Calculated properties

When Sr_Na in C15 NaPt₂ (space group Fd3̄m, cubic) (1 out of 8) is calculated with PBE, the density of states N(E) averaged over approximately EF ± 0.4 eV is 0.376 states/eV per atom.